| crystal | space group | system | functional | remark | result | experiment |
|---|---|---|---|---|---|---|
| CrZn3As2Cl2 | Cmm2 | +6.75% shear strain between [010] and [001] | r2SCAN+rVV10 | - | D(E) averaged from about 0.2 eV below to about 0.2 eV above EF 0.230 states/eV per atom; spin polarization near the Fermi level 95.58 %; largest on-site spin moment 3.455 μ_B | - |
| HfMo2N3 | P-3m1 | - | PBE | - | D(E) averaged from about 0.2 eV below to about 0.2 eV above EF 0.499 states/eV per atom | - |
| NbWC | P3m1 | uniaxial ε_[11-20] = +1%, ε⊥ = 0 | r²SCAN | - | D(E) averaged from about 0.2 eV below to about 0.2 eV above EF 0.345 states/eV per atom; average vF 6.590 10⁵ m/s | - |
| NbMo | Cmmm | +3% isotropic strain within the (100) plane | r²SCAN | - | D(E) averaged from about 0.2 eV below to about 0.2 eV above EF 0.704 states/eV per atom; average vF 6.835 10⁵ m/s; ΔE vs. the undeformed cell 36.28 meV/atom; average in-plane stress (σxx + σyy)/2 (tensile > 0) 11.32 GPa | - |
| TiS2 | P-3m1 | +0.75% uniaxial strain along [11-20] | PBE+D3(BJ) | doubtful | D(E) averaged from about 0.2 eV below to about 0.2 eV above EF 0.174 states/eV per atom | - |
| ordered GaSb0.75P0.25 | P-43m | +1% isotropic strain within the (001) plane | optB88-vdW | - | D(E) averaged from about 0.2 eV below to about 0.2 eV above EF 0.021 states/eV per atom | - |
| Au6CSi2 | P-62m | 12 GPa | PBEsol | - | D(E) averaged from about 0.2 eV below to about 0.2 eV above EF 0.406 states/eV per atom | - |
| ordered Ta0.2Nb0.8N | Amm2 | +0.8% isotropic strain within the (001) plane | PBEsol | - | D(E) averaged from about 0.2 eV below to about 0.2 eV above EF 0.103 states/eV per atom; ΔE vs. the undeformed cell 2.829 meV/atom; average in-plane stress (σxx + σyy)/2 (tensile > 0) 5.736 GPa | - |
| α′-CoFe | - | - | PBE | - | D(E) averaged from about 0.2 eV below to about 0.2 eV above EF 0.597 states/eV per atom; average vF 4.477 10⁵ m/s; spin polarization near the Fermi level -49.56 %; largest on-site spin moment 2.925 μ_B | ordered moment = 2.8 μB (for Fe, ordered alloy, approximate, neutron diffraction and magnetization) |
| ordered Hf0.8Zr0.2N | R-3m | +1% isotropic strain within the (010) plane | r²SCAN | - | D(E) averaged from about 0.2 eV below to about 0.2 eV above EF 0.301 states/eV per atom | - |
| AlBNAs | R3m | 1 GPa | LAK | - | D(E) averaged from about 0.2 eV below to about 0.2 eV above EF 0.142 states/eV per atom | - |
| Fe3SnSi | R3m | -1% isotropic strain within the (0001) plane | PBE | - | D(E) averaged from about 0.2 eV below to about 0.2 eV above EF 0.691 states/eV per atom; spin polarization near the Fermi level -16.00 %; largest on-site spin moment 1.922 μ_B; ΔE vs. the undeformed cell 3.212 meV/atom; average in-plane stress (σxx + σyy)/2 (tensile > 0) -3.250 GPa | - |
| TaSi3C2Ge2 | Pm | -0.8% uniaxial strain along [100] | PBEsol | - | D(E) averaged from about 0.2 eV below to about 0.2 eV above EF 0.179 states/eV per atom | - |
| CaZrNi4Ge4 | C2/m | -0.5% biaxial strain in the (100) plane | PBEsol | - | D(E) averaged from about 0.2 eV below to about 0.2 eV above EF 0.721 states/eV per atom; ΔE vs. the undeformed cell 0.442 meV/atom; average in-plane stress (σxx + σyy)/2 (tensile > 0) -0.709 GPa | - |
| Li3Ag | Fm-3m | +0.8% isotropic strain within the (001) plane | LDA | - | D(E) averaged from about 0.2 eV below to about 0.2 eV above EF 0.378 states/eV per atom; average vF 7.351 10⁵ m/s | - |
| Ni4PtSi3 | R3 | - | r²SCAN | - | D(E) averaged from about 0.2 eV below to about 0.2 eV above EF 0.455 states/eV per atom | - |